rev-vdW-DF2 run on MoN(PF3)2* → Mo(PF3)2* + N* on the Mo/N-terminated β-Mo2N(001) surface finished: Mo-N distance in the transition state (breaking bond) = 2.76 Å, magnitude of the transition state's imaginary frequency (rigid slab) = 100 cm-1, net Bader charge on the adsorbate in the transition state = -1.81 e, zero-point correction to the forward barrier = -0.03 eV